DFT results

NbHf₄N₅ (I4/mmm)
functional: PBEsol
mass density: 13.04 g/cm^3
average nearest-neighbor distance: 2.213 Å
cell parameter a: 3.157 Å
c: 22.41 Å
⟨d_NN⟩ (Nb site, 6-fold coordination): 2.241 Å

ScY₂LaO₆ (Cm)
functional: PBE
remark: doubtful
reciprocal of the direction-averaged inverse hole effective mass: 1.892 m_0

wurtzite AlN
functional: PBE
elastic constant C33: 352.3 GPa
elastic constant C44: 111.5 GPa
expt.: C33 388.5 GPa (single crystal, ultrasonic pulse-echo), C44 124 GPa (wurtzite)

MoSeTe (P-6m2), +0.5% biaxial strain in the (0001) plane
functional: PBE+D3(BJ)
cell parameter a: 3.395 Å
c: 13.15 Å
mass density: 7.655 g/cm^3
average nearest-neighbor distance: 2.624 Å
distance from selenium to the closest atom in its first coordination shell: 2.552 Å
longest Se bond length in the first coordination shell: 2.552 Å

PtNi₄Fe₃ (I4/mmm)
functional: LDA
magnetization M: 1.3 Bohr magnetons per atom

AgNi₂Co₂ (R3̄m)
functional: EAM (force field)
bulk elastic modulus: 144 GPa

ZnMgO₂ (Cm), -2% uniaxial deformation along [100]
functional: PBE
longest Zn bond length in the first coordination shell: 2.015 Å
mean transverse strain ε_trans: 0.627 %

IrCo₂Si₆ (I4/mmm)
functional: SevenNet-0 (machine-learned potential)
shear modulus (VRH average): 21.87 GPa
polycrystalline Young's modulus (Hill): 62.79 GPa
elastic constant C11: 174.4 GPa
elastic constant C12: 140.6 GPa
elastic constant C13: 164.9 GPa
elastic constant C33: 228.5 GPa